Simulation summary

Compound & Symmetry & System & Theory & Remark & Result \\
\hline
In2O3(111) (bixbyite, clean surface) & - & N atom (bonded to 2 C and Si, and to In of the surface) of intact adsorbed SiMe3(NMe2), coverage = 0.56/nm2 & r2SCAN on r2SCAN+rVV10 geometries & - & Bader charge of N (ground state) -1.44 e; Bader charge of N (with the core hole, counting its charge) -1.30 e; adsorbate's gain of Bader electrons with the core hole (which overstates the charge transfer) 0.19 \\
wurtzite AlN & P63mc & Y on Al's site next to a vacancy of N, charge +1, atom: N with 3 Al at 1.87 Å and 1 Y at 2.19 Å, 2.2 Å from the defect & r2SCAN & leaves out electrons in basins with no nucleus & Bader charge of N (ground state) -2.28 e; change in the Bader charge of N (from the perfect crystal) 0.12 e \\
amorphous InGaZnO4 with a surface OH density of 6.9 nm⁻² & - & N atom (in C12H33HfN4; bonded to H, 2 C and Hf) of reacted Hf(NEtMe)4 (turned into C12H33HfN4 (with H from the slab, on Ga and O)), coverage = 0.43/nm2 & r2SCAN on r2SCAN+rVV10 geometries & one small patch, and a learned potential made the glass; the surface is metastable, as it has a lower form; other products may be lower & Bader charge of N (ground state) -1.17 e; Bader charge of N (with the core hole, counting its charge) -1.20 e; adsorbate's gain of Bader electrons with the core hole (which overstates the charge transfer) 0.12 \\
GaN(10-10) surface with every topmost Ga capped by one NH2 and every topmost N by one H & - & surface N atom (bonded to 3 H and Ga; donating an H bond to N, donating an H bond to O; 0.1 Å above the adsorbate-free surface's top heavy atom) beside reacted acetic acid (split into C2H3O2 (with no bond to the surface) and H (on N)), coverage = 1.01/nm2 & r2SCAN on r2SCAN+rVV10 geometries & other products may be lower & Bader charge of N (ground state) -1.38 e; Bader charge of N (with the core hole, counting its charge) -1.32 e \\
Ru(0001) with one hcp-bound O atom per four top-layer Ru atoms (2×2 periodicity) & - & N atom (bonded to 2 H and C, and to Ru of the surface) of intact adsorbed MeNH2, coverage = 0.99/nm2 & r2SCAN on r2SCAN+rVV10 geometries & - & Bader charge of N (ground state) -1.19 e; Bader charge of N (with the core hole, counting its charge) -1.27 e; adsorbate's gain of Bader electrons with the core hole (which overstates the charge transfer) 0.37 \\
HfO2(001) (monoclinic, fluorinated, bridging F: 7.6 nm⁻²) & - & N atom (bonded to 2 C, and to Hf of the surface) of intact adsorbed pyridine, coverage = 0.95/nm2 & r2SCAN on r2SCAN+rVV10 geometries & one of several forms of this termination; the surface is metastable, as it has a lower form & Bader charge of N (ground state) -1.36 e; Bader charge of N (with the core hole, counting its charge) -1.21 e; adsorbate's gain of Bader electrons with the core hole (which overstates the charge transfer) 0.14 \\
pristine GaAs(110) & - & N atom (bonded to 2 C, and to Ga of the surface) of intact adsorbed Sn(NMe2)4, coverage = 0.74/nm2 & r2SCAN on r2SCAN+rVV10 geometries & partly dissociated, with a bond stretched by over 18% & Bader charge of N (ground state) -1.22 e; Bader charge of N (with the core hole, counting its charge) -1.19 e; adsorbate's gain of Bader electrons with the core hole (which overstates the charge transfer) 0.38 \\
bare TiN(100) & - & N atom (in C4H13N2Si; bonded to 2 C and Si, and to Ti of the surface) of the adsorbed product of the step SiH(NMe2)3 → SiH(NMe2)2* + NMe2*, coverage 0.86 per nm² & r2SCAN on r2SCAN+rVV10 geometries & the program warned about the relaxation's electronic state; the product may have lower forms; the hole is probably overscreened in this small cell & Bader charge of N (with the core hole, counting its charge) -1.29 e; adsorbate's gain of Bader electrons with the core hole (which overstates the charge transfer) 0.49 \\